Relaxed structures from a DFT study of C on Sb's site at the Ga core of the 30° Shockley partial in GaSb (F-43m)

They can include metastable forms and reference structures, such as a clean host or a free molecule. Learned potentials proposed many of the starting structures, and made any amorphous part.

The defect in the dipole's cell (CGa288Sb287), relaxed in r2SCAN:
576
Lattice="23.1983 -21.2788 1.0439 21.9976 21.2788 -0.9209 0 0 17.3492" pbc="T T T"
Sb 13.515 10.185 -0.393
Ga 16.04 11.062 -0.253
Ga 31.086 11.054 -0.311
Sb 18.608 6.641 -0.199
Sb 26.142 6.619 -0.16
Ga 21.121 7.511 -0.164
Ga 28.641 7.492 -0.206
Sb 28.6 10.146 -0.224
Sb 21.089 10.168 -0.18
Ga 23.597 11.045 -0.173
Sb 16.066 13.729 -0.226
Ga 18.59 14.602 -0.152
Ga 26.095 14.584 -0.167
Sb 23.727 3.083 -0.077
Ga 18.68 3.986 -0.126
Ga 26.227 3.965 -0.098
Sb 23.593 13.703 -0.137
Sb 26.118 17.242 -0.088
Sb 18.65 17.261 -0.063
Ga 21.173 18.155 -0.033
Ga 23.836 0.429 0.051
Ga 16.465 0.451 0.058
Sb 14.02 -0.481 0.15
Ga 33.891 3.808 0.196
Ga 14.039 -3.145 0.306
Ga 29.074 -3.089 0.265
Sb 34.216 -3.864 0.417
Ga 11.612 -6.83 0.505
Ga 34.207 -6.55 0.53
Sb 11.629 -4.216 0.509
Sb 9.083 -7.591 0.639
Ga 6.608 -3.136 0.772
Ga 36.725 -2.948 0.924
Sb 6.646 -0.456 0.934
Ga 4.208 0.479 1.046
Sb 44.587 -0.457 1.179
Ga 42.11 0.449 1.243
Sb 4.554 3.122 1.305
Sb 36.862 -0.274 1.373
Ga 7.113 3.99 1.373
Sb 7.175 6.653 1.478
Ga 36.768 3.889 1.735
Sb 37.276 6.563 1.678
Ga 9.713 7.505 1.69
Ga 12.255 11.106 1.748
Sb 12.36 3.046 1.831
Ga 32.393 7.563 1.793
Sb 32.346 10.199 1.831
C 34.836 3.257 1.907
Ga 14.868 3.978 1.948
Sb 14.811 6.639 1.86
Sb 29.914 6.619 1.94
Sb 17.31 10.183 1.93
Sb 10.365 -0.675 2.005
Ga 29.971 3.954 2.02
Sb 22.381 6.625 2.015
Ga 17.331 7.521 1.954
Ga 24.885 7.5 2.007
Sb 24.848 10.155 1.992
Ga 27.349 11.031 1.951
Ga 19.828 11.056 1.985
Sb 19.838 13.716 2.021
Sb 27.334 13.684 1.983
Ga 22.35 14.597 2.042
Sb 32.654 -0.301 2.109
Sb 19.953 3.094 2.068
Sb 27.479 3.084 2.076
Ga 22.46 3.97 2.08
Sb 22.397 17.255 2.131
Ga 24.905 18.15 2.109
Sb 25.134 -0.458 2.21
Ga 20.103 0.443 2.242
Ga 27.627 0.431 2.167
Ga 22.738 -17.264 2.349
Sb 17.614 -0.448 2.289
Ga 12.735 0.438 2.263
Sb 20.231 -18.166 2.385
Sb 22.824 -14.609 2.435
Ga 25.337 -13.719 2.442
Ga 22.82 -6.654 2.44
Sb 22.769 -3.996 2.37
Ga 17.757 -3.103 2.396
Ga 25.274 -3.111 2.372
Ga 17.772 -13.787 2.504
Sb 17.819 -11.115 2.527
Sb 25.372 -11.058 2.474
Ga 20.319 -10.21 2.477
Ga 27.889 -10.168 2.519
Sb 20.317 -7.547 2.458
Sb 27.896 -7.503 2.491
Ga 15.316 -6.663 2.54
Sb 15.275 -4.008 2.484
Sb 30.4 -3.92 2.472
Ga 32.918 -2.946 2.514
Ga 34.822 1.268 2.477
Ga 30.415 -6.592 2.569
Ga 10.338 -3.265 2.616
Sb 32.94 -11.092 2.682
Ga 12.852 -10.224 2.667
Sb 12.837 -7.58 2.697
Sb 35.475 -7.491 2.73
Ga 7.832 -6.724 2.828
Sb 7.843 -4.078 2.886
Ga 38.001 -6.619 2.963
Sb 38.045 -3.95 3.046
Ga 8.107 0.452 2.994
Ga 40.598 -3.114 3.153
Sb 3.042 -0.459 3.219
Ga 0.566 0.455 3.285
Sb 40.857 -0.461 3.385
Ga 38.383 0.406 3.481
Sb 8.426 3.069 3.529
Ga 33.895 4.034 3.575
Sb 38.408 3.093 3.698
Ga 36.103 7.559 3.834
Ga 10.996 3.887 3.922
Sb 10.992 6.579 3.892
Sb 33.627 6.665 3.917
Sb 13.515 10.187 3.946
Ga 13.514 7.506 4.002
Ga 31.104 11.041 4.026
Sb 31.356 3.116 4.103
Sb 18.601 6.634 4.14
Ga 28.654 7.505 4.103
Sb 28.606 10.159 4.109
Ga 16.035 11.076 4.082
Sb 16.05 13.747 4.107
Sb 16.155 3.092 4.162
Ga 18.673 3.976 4.216
Ga 26.225 3.966 4.238
Sb 26.154 6.622 4.171
Ga 21.116 7.509 4.175
Sb 21.089 10.167 4.156
Ga 23.599 11.046 4.164
Sb 23.604 13.706 4.198
Ga 18.578 14.604 4.191
Ga 26.11 14.59 4.17
Sb 26.156 17.251 4.246
Ga 31.305 0.446 4.261
Sb 23.729 3.087 4.261
Sb 18.628 17.263 4.285
Ga 21.147 18.156 4.31
Sb 21.4 -0.449 4.397
Sb 28.839 -0.443 4.376
Ga 16.296 0.446 4.428
Ga 23.889 0.435 4.373
Sb 23.977 -18.16 4.511
Ga 18.916 -17.277 4.532
Ga 26.503 -17.261 4.525
Ga 21.514 -3.103 4.529
Sb 13.793 -0.476 4.545
Sb 26.587 -14.603 4.615
Ga 21.561 -13.732 4.607
Sb 21.591 -11.072 4.641
Ga 24.098 -10.184 4.637
Sb 24.091 -7.526 4.617
Ga 19.077 -6.648 4.628
Ga 26.603 -6.643 4.642
Sb 19.022 -3.993 4.562
Sb 26.557 -3.987 4.561
Ga 14.011 -3.127 4.647
Ga 29.066 -3.084 4.599
Sb 19.059 -14.623 4.65
Ga 29.112 -13.721 4.679
Sb 29.154 -11.055 4.701
Ga 16.602 -10.19 4.703
Sb 16.585 -7.539 4.692
Sb 14.12 -11.09 4.802
Ga 31.679 -10.169 4.821
Sb 31.699 -7.491 4.762
Sb 34.251 -3.868 4.75
Ga 11.55 -6.656 4.851
Ga 34.217 -6.553 4.858
Sb 11.524 -3.984 4.863
Sb 9.078 -7.586 4.982
Ga 34.914 0.829 5.016
Ga 6.669 -3.15 5.104
Ga 36.807 -3.064 5.236
Sb 6.912 -0.481 5.212
Ga 4.41 0.451 5.336
Sb 44.487 -0.453 5.547
Sb 37.126 -0.443 5.649
Ga 42 0.45 5.623
Sb 4.582 3.11 5.63
Ga 7.127 3.982 5.692
Sb 7.185 6.647 5.802
Ga 37.34 4.059 5.939
Sb 34.855 3.284 5.993
Sb 37.359 6.7 5.991
Ga 9.718 7.504 6.019
Ga 32.398 7.49 6.137
Ga 12.252 11.107 6.085
Sb 12.32 3.028 6.189
Sb 14.799 6.623 6.204
Sb 32.363 10.147 6.164
Ga 14.85 3.955 6.295
Ga 30.038 3.977 6.26
Sb 22.386 6.625 6.349
Sb 29.902 6.627 6.268
Ga 17.321 7.513 6.291
Ga 24.891 7.498 6.338
Sb 17.306 10.177 6.261
Sb 24.848 10.153 6.329
Ga 19.827 11.049 6.321
Ga 27.349 11.023 6.29
Sb 27.33 13.676 6.328
Sb 32.797 -0.329 6.352
Sb 19.957 3.094 6.405
Sb 27.527 3.092 6.388
Ga 22.462 3.97 6.418
Sb 19.841 13.709 6.352
Ga 22.353 14.594 6.373
Ga 24.914 18.155 6.432
Ga 20.129 0.443 6.539
Ga 27.607 0.438 6.539
Sb 22.405 17.254 6.454
Sb 17.647 -0.454 6.56
Sb 25.12 -0.45 6.572
Sb 20.176 -18.161 6.697
Ga 22.7 -17.268 6.676
Sb 22.777 -3.983 6.711
Ga 17.759 -3.109 6.719
Ga 25.281 -3.102 6.71
Sb 22.81 -14.611 6.77
Ga 17.843 -13.703 6.835
Ga 25.324 -13.718 6.78
Sb 25.365 -11.058 6.809
Ga 20.352 -10.174 6.817
Sb 20.332 -7.52 6.801
Sb 27.892 -7.508 6.825
Ga 22.833 -6.639 6.781
Sb 15.278 -4.016 6.803
Sb 30.394 -3.937 6.798
Ga 32.907 -2.966 6.825
Ga 12.569 0.422 6.765
Sb 17.856 -11.053 6.866
Ga 27.884 -10.172 6.857
Ga 15.322 -6.672 6.863
Ga 30.413 -6.606 6.902
Sb 32.94 -11.093 7.016
Ga 12.854 -10.235 6.967
Sb 12.84 -7.592 6.962
Sb 35.468 -7.492 7.072
Ga 10.308 -3.262 7.142
Ga 7.826 -6.736 7.175
Ga 37.996 -6.637 7.324
Sb 7.819 -4.094 7.263
Sb 38.037 -3.973 7.43
Ga 40.578 -3.11 7.508
Sb 3.094 -0.452 7.477
Ga 7.935 0.475 7.5
Ga 0.614 0.456 7.557
Sb 10.289 -0.669 7.753
Sb 40.73 -0.446 7.784
Ga 38.23 0.485 7.917
Sb 8.383 3.09 7.887
Sb 38.49 3.14 8.109
Sb 10.979 6.585 8.233
Ga 36.122 7.561 8.187
Ga 10.97 3.898 8.272
Ga 33.666 4.024 8.285
Sb 33.636 6.671 8.318
Ga 13.506 7.506 8.341
Sb 13.513 10.185 8.282
Ga 31.102 11.019 8.349
Sb 28.606 10.142 8.446
Ga 16.04 11.059 8.42
Sb 16.065 13.725 8.446
Ga 31.452 0.48 8.52
Sb 16.177 3.09 8.499
Sb 31.205 3.122 8.484
Sb 18.609 6.643 8.476
Sb 26.149 6.617 8.508
Ga 21.124 7.511 8.512
Ga 28.649 7.489 8.451
Sb 21.09 10.168 8.495
Ga 23.599 11.043 8.503
Sb 23.593 13.702 8.538
Ga 18.588 14.599 8.522
Ga 26.096 14.581 8.509
Sb 23.745 3.086 8.591
Ga 18.684 3.987 8.553
Ga 26.253 3.964 8.556
Sb 26.117 17.24 8.588
Sb 18.651 17.259 8.611
Ga 21.173 18.154 8.641
Sb 21.353 -0.446 8.745
Sb 28.946 -0.438 8.679
Ga 23.847 0.432 8.721
Ga 16.464 0.45 8.734
Sb 23.974 -18.159 8.827
Ga 26.503 -17.265 8.843
Sb 14.02 -0.483 8.826
Ga 18.994 -17.272 8.918
Sb 26.588 -14.607 8.941
Sb 19.009 -3.985 8.901
Sb 26.566 -3.98 8.897
Ga 21.505 -3.099 8.865
Ga 29.079 -3.087 8.931
Sb 19.069 -14.612 8.991
Ga 21.569 -13.725 8.951
Ga 29.116 -13.734 9.008
Sb 21.601 -11.066 8.981
Sb 29.153 -11.066 9.035
Ga 16.596 -10.186 9.045
Ga 24.107 -10.179 8.977
Sb 16.571 -7.532 9.035
Sb 24.1 -7.521 8.954
Ga 19.066 -6.641 8.968
Ga 26.612 -6.638 8.978
Ga 14.039 -3.148 8.981
Sb 14.102 -11.068 9.141
Sb 31.691 -7.498 9.102
Sb 34.223 -3.865 9.089
Ga 31.677 -10.176 9.157
Ga 11.615 -6.836 9.18
Ga 34.207 -6.552 9.199
Sb 11.629 -4.22 9.185
Sb 9.091 -7.617 9.309
Ga 6.608 -3.141 9.45
Ga 36.765 -3.028 9.598
Sb 6.645 -0.459 9.61
Ga 4.207 0.478 9.717
Sb 44.578 -0.456 9.849
Ga 42.096 0.446 9.91
Sb 4.541 3.122 9.978
Ga 7.103 3.99 10.047
Sb 36.918 -0.385 10.08
Sb 7.17 6.652 10.152
Ga 37.31 4.051 10.324
Sb 37.353 6.69 10.35
Ga 9.709 7.503 10.364
Ga 12.251 11.104 10.422
Sb 12.358 3.045 10.505
Sb 34.826 3.23 10.538
Sb 14.811 6.639 10.535
Ga 32.38 7.545 10.5
Sb 32.354 10.185 10.515
Ga 14.867 3.978 10.624
Sb 29.903 6.625 10.619
Ga 17.33 7.523 10.629
Sb 17.308 10.184 10.606
Ga 27.358 11.023 10.627
Sb 10.364 -0.678 10.682
Sb 19.969 3.097 10.743
Sb 27.492 3.085 10.747
Ga 29.981 3.971 10.689
Sb 22.389 6.624 10.69
Ga 24.896 7.494 10.683
Sb 24.855 10.151 10.667
Ga 19.827 11.055 10.66
Sb 19.837 13.715 10.696
Sb 27.338 13.677 10.657
Ga 22.349 14.596 10.716
Sb 32.532 -0.43 10.799
Ga 27.648 0.431 10.834
Ga 22.484 3.969 10.757
Sb 22.395 17.255 10.806
Ga 24.903 18.15 10.783
Sb 25.149 -0.451 10.881
Ga 12.733 0.436 10.938
Ga 20.107 0.445 10.915
Ga 22.745 -17.269 11.024
Sb 22.777 -3.984 11.043
Ga 25.281 -3.104 11.044
Sb 17.617 -0.447 10.963
Sb 20.243 -18.168 11.063
Sb 22.822 -14.612 11.109
Ga 25.333 -13.726 11.117
Sb 25.365 -11.067 11.149
Sb 20.332 -7.522 11.133
Ga 22.833 -6.64 11.114
Sb 30.359 -3.975 11.145
Ga 17.759 -3.102 11.071
Ga 17.845 -13.712 11.179
Sb 17.854 -11.061 11.202
Ga 20.35 -10.177 11.152
Ga 27.88 -10.185 11.193
Sb 27.878 -7.525 11.165
Ga 15.318 -6.664 11.216
Ga 30.393 -6.634 11.245
Sb 15.277 -4.008 11.159
Ga 32.869 -3.046 11.194
Ga 12.859 -10.231 11.347
Ga 10.338 -3.269 11.291
Sb 32.936 -11.095 11.356
Sb 12.84 -7.587 11.374
Sb 35.472 -7.495 11.405
Ga 34.811 0.72 11.374
Ga 7.841 -6.746 11.502
Ga 38.005 -6.648 11.649
Sb 7.846 -4.094 11.56
Sb 38.058 -3.988 11.739
Ga 8.106 0.452 11.668
Ga 40.605 -3.125 11.833
Sb 3.04 -0.459 11.89
Ga 0.564 0.456 11.954
Sb 40.878 -0.471 12.07
Ga 38.408 0.394 12.179
Sb 8.422 3.07 12.201
Sb 38.518 3.08 12.443
Ga 36.12 7.542 12.549
Ga 10.993 3.887 12.595
Sb 10.99 6.579 12.566
Sb 13.513 10.187 12.621
Sb 33.605 6.745 12.688
Ga 13.512 7.506 12.677
Ga 31.116 11.016 12.725
Sb 16.159 3.092 12.834
Ga 33.659 4.132 12.781
Sb 18.603 6.633 12.813
Ga 21.119 7.508 12.849
Ga 28.659 7.5 12.801
Sb 21.091 10.166 12.83
Sb 28.611 10.153 12.791
Ga 23.601 11.045 12.837
Ga 16.035 11.073 12.763
Sb 16.051 13.742 12.797
Ga 26.112 14.588 12.842
Sb 23.756 3.089 12.944
Sb 31.23 3.079 12.853
Ga 18.678 3.975 12.888
Ga 26.263 3.962 12.934
Sb 26.161 6.617 12.854
Sb 23.605 13.705 12.871
Ga 18.579 14.601 12.868
Sb 26.156 17.25 12.919
Ga 23.895 0.436 13.045
Ga 31.288 0.399 12.986
Sb 18.629 17.26 12.967
Ga 21.148 18.155 12.988
Sb 28.815 -0.459 13.064
Sb 21.405 -0.447 13.069
Ga 16.297 0.446 13.102
Sb 23.965 -18.16 13.199
Ga 26.494 -17.264 13.205
Sb 19.024 -3.991 13.237
Sb 26.546 -3.995 13.238
Ga 21.517 -3.101 13.204
Sb 13.794 -0.477 13.22
Ga 18.997 -17.278 13.255
Sb 19.072 -14.619 13.333
Sb 26.583 -14.606 13.291
Ga 21.57 -13.728 13.288
Sb 21.595 -11.069 13.319
Ga 24.1 -10.185 13.314
Sb 24.088 -7.528 13.294
Ga 26.599 -6.651 13.319
Ga 19.079 -6.646 13.304
Ga 14.011 -3.129 13.323
Ga 29.053 -3.102 13.277
Ga 29.109 -13.725 13.355
Sb 29.151 -11.06 13.377
Ga 16.605 -10.188 13.384
Sb 16.586 -7.537 13.37
Sb 31.695 -7.499 13.439
Sb 34.244 -3.876 13.433
Sb 14.123 -11.099 13.484
Ga 31.677 -10.176 13.498
Ga 11.552 -6.661 13.528
Ga 34.215 -6.559 13.537
Sb 11.524 -3.988 13.538
Sb 9.083 -7.604 13.664
Ga 6.67 -3.153 13.773
Ga 36.812 -3.073 13.913
Sb 6.911 -0.482 13.883
Ga 34.909 0.745 13.892
Ga 4.41 0.451 14.009
Sb 44.501 -0.454 14.223
Ga 42.021 0.453 14.305
Sb 4.583 3.11 14.306
Sb 37.183 -0.463 14.367
Ga 7.127 3.982 14.367
Sb 7.185 6.648 14.478
Ga 37.314 4.019 14.642
Sb 37.349 6.669 14.701
Ga 9.718 7.505 14.695
Ga 12.253 11.109 14.762
Sb 12.321 3.029 14.861
Sb 14.799 6.623 14.877
Ga 32.403 7.487 14.928
Sb 32.362 10.147 14.892
Sb 17.307 10.174 14.938
Sb 34.852 3.18 14.959
Ga 14.85 3.955 14.966
Sb 22.386 6.624 15.024
Sb 29.904 6.624 14.972
Ga 17.322 7.511 14.965
Ga 24.89 7.498 15.016
Sb 24.847 10.153 15.003
Ga 19.828 11.048 14.995
Ga 27.348 11.024 14.968
Sb 19.843 13.708 15.028
Sb 27.329 13.677 15.001
Ga 22.355 14.594 15.047
Sb 32.747 -0.374 15.093
Sb 19.959 3.093 15.076
Sb 27.538 3.09 15.118
Ga 22.464 3.969 15.09
Ga 30.052 3.974 15.051
Sb 22.407 17.254 15.13
Ga 24.915 18.155 15.105
Sb 17.648 -0.455 15.234
Ga 20.13 0.442 15.211
Ga 27.589 0.434 15.227
Sb 25.107 -0.454 15.251
Sb 20.181 -18.162 15.441
Ga 22.702 -17.269 15.383
Sb 22.773 -3.988 15.388
Ga 17.759 -3.11 15.395
Ga 25.277 -3.106 15.39
Ga 12.569 0.423 15.438
Sb 22.809 -14.613 15.454
Ga 17.832 -13.72 15.515
Ga 25.323 -13.721 15.459
Sb 17.85 -11.067 15.545
Sb 25.362 -11.062 15.488
Ga 20.345 -10.182 15.493
Ga 27.88 -10.178 15.534
Sb 20.327 -7.526 15.478
Sb 27.884 -7.517 15.503
Ga 15.321 -6.674 15.542
Ga 22.828 -6.643 15.458
Sb 15.278 -4.017 15.479
Sb 30.374 -3.957 15.477
Ga 32.884 -3.006 15.512
Sb 12.84 -7.596 15.639
Ga 30.403 -6.62 15.578
Sb 32.94 -11.092 15.694
Ga 12.853 -10.24 15.652
Sb 35.469 -7.489 15.751
Ga 7.824 -6.732 15.845
Ga 10.308 -3.261 15.815
Sb 7.818 -4.09 15.933
Ga 37.993 -6.623 16.01
Sb 38.024 -3.954 16.126
Ga 40.573 -3.106 16.186
Sb 3.099 -0.452 16.152
Ga 0.622 0.457 16.236
Ga 7.934 0.476 16.172
Sb 10.289 -0.667 16.426
Sb 40.765 -0.445 16.464
Ga 38.286 0.5 16.616
Sb 8.387 3.09 16.559
Sb 38.361 3.15 16.89
Ga 10.973 3.898 16.945
Sb 10.981 6.585 16.908
Ga 36.089 7.544 16.895
Ga 13.508 7.506 17.015
Sb 33.664 6.518 17.058
Ga 31.405 0.467 17.249
Sb 16.175 3.09 17.171
Sb 31.313 3.112 17.247
Sb 21.344 -0.451 17.421
Sb 28.914 -0.447 17.364
Sb 23.99 -18.16 17.517
Ga 26.514 -17.263 17.525
Ga 21.5 -3.105 17.542
Ga 18.896 -17.28 17.639
Sb 26.593 -14.606 17.618
Ga 21.556 -13.734 17.631
Sb 24.095 -7.527 17.631
Ga 19.059 -6.649 17.644
Sb 19.005 -3.992 17.577
Sb 26.562 -3.985 17.576
Sb 19.052 -14.625 17.675
Ga 29.12 -13.732 17.685
Sb 21.592 -11.075 17.658
Sb 29.155 -11.063 17.712
Ga 16.586 -10.2 17.723
Ga 24.099 -10.185 17.655
Sb 16.567 -7.544 17.712
Ga 26.607 -6.641 17.656
Sb 14.094 -11.084 17.821
Ga 31.678 -10.173 17.835
Sb 31.691 -7.493 17.778
